{"formula": "NbWO4", "sg": "Cmmm", "case": "Nb_{W}⁰, vs. pure elements, 24 atoms/cell", "xc": "LDA", "defect formation energy [eV]": -2.0}